At the r²SCAN+U shifted to the HSE06 gap level, VBaCsF6 in Imma, #74 shows a refractive index in the long-wavelength limit of 1.49, a high-frequency dielectric constant of 2.22, an index of refraction at 589 nm of 1.50, a double refraction at long wavelengths of 0.037, a refractive-index anisotropy at 589 nm of 0.039 and a reciprocal dispersive power of 78. According to r²SCAN shifted to the HSE06 gap, AgBi2S3F in P21/m has a refractive index in the long-wavelength limit of 3.12, a high-frequency dielectric constant of 9.74, an index of refraction at 589 nm of 3.70, a double refraction at long wavelengths of 0.437, a refractive-index anisotropy at 589 nm of 0.686 and a threshold energy for direct absorption of 1 per micrometer of 2.15 eV. At the r²SCAN+rVV10 shifted to the HSE06 gap level, Ba4P3 in Pbam, #55 shows a refractive index in the long-wavelength limit of 2.80, a high-frequency dielectric constant of 7.82, an index of refraction at 589 nm of 3.47, a double refraction at long wavelengths of 0.102, a refractive-index anisotropy at 589 nm of 0.231 and a threshold energy for direct absorption of 1 per micrometer of 1.82 eV. According to r²SCAN shifted to the HSE06 gap, FeLi6N4 in P42/nmc, #137 has a refractive index in the long-wavelength limit of 2.50, a high-frequency dielectric constant of 6.27, an index of refraction at 589 nm of 2.84, a double refraction at long wavelengths of 0.294, a refractive-index anisotropy at 589 nm of 0.472 and a threshold energy for direct absorption of 1 per micrometer of 2.46 eV. According to r²SCAN shifted to the HSE06 gap, LiGaSi2O6 in C2/c has a refractive index in the long-wavelength limit of 1.67, a high-frequency dielectric constant of 2.78, an index of refraction at 589 nm of 1.68, a double refraction at long wavelengths of 0.010, a refractive-index anisotropy at 589 nm of 0.010 and a reciprocal dispersive power of 76. At the r²SCAN shifted to the HSE06 gap + SOC level, 12R-lead iodide shows a refractive index in the long-wavelength limit of 2.57, a high-frequency dielectric constant of 6.59, an index of refraction at 589 nm of 2.98, a double refraction at long wavelengths of 0.088, a refractive-index anisotropy at 589 nm of 0.266 and a threshold energy for direct absorption of 1 per micrometer of 2.12 eV. As measured, PbI2 (P-3m1) has a refractive index of 2.7 and an electronic permittivity of 6.1 (in the basal plane, infrared reflectivity). According to r²SCAN+rVV10 shifted to the HSE06 gap, AuMnCs2Se4 in Amm2, #38 has a refractive index in the long-wavelength limit of 2.23, a high-frequency dielectric constant of 4.99, an index of refraction at 589 nm of 2.63, a double refraction at long wavelengths of 0.873, a refractive-index anisotropy at 589 nm of 1.529 and a threshold energy for direct absorption of 1 per micrometer of 2.38 eV. According to r²SCAN shifted to the HSE06 gap, Na2TbWO8P in Ibca, #73 has a refractive index in the long-wavelength limit of 1.70, a high-frequency dielectric constant of 2.90, an index of refraction at 589 nm of 1.72, a double refraction at long wavelengths of 0.041, a refractive-index anisotropy at 589 nm of 0.043 and a reciprocal dispersive power of 48.